Computed values

Compound & Case & Method & Remark & Lower limit of log10 of the uptake rate on W(110) over that on SiO2 (250 °C) & Lower limit of log10 of the uptake rate on W(110) over that on SiO2 (400 °C) & Lower limit of log10 of the uptake rate on W(110) over that on SiO2 (550 °C) & Upper limit of log10 of the uptake rate on W(110) over that on SiO2 (250 °C) & Upper limit of log10 of the uptake rate on W(110) over that on SiO2 (400 °C) & Upper limit of log10 of the uptake rate on W(110) over that on SiO2 (550 °C) \\
\hline
clean W(110) vs. amorphous SiO2 with 4.1 OH/nm² & initial uptake of MoOCl4 after the inhibitor acetylacetone (enol) (100 Pa; a full layer wherever it stays), at 10 Pa precursor & transition-state theory on rev-vdW-DF2//r²SCAN+rVV10 (no better than guessing on published processes) & this method missed its lab check on sticking probabilities; first steps on ideal surfaces, not a film's selectivity; one patch of a glass that a learned potential made; the limits are for a further step that takes 1 s or no time; the slab has a lower form; this approach missed its lab check on selectivity; uptake on W(110) is rough & -6.3 & -7.9 & -8.8 & 2.2 & 2.0 & 1.7 \\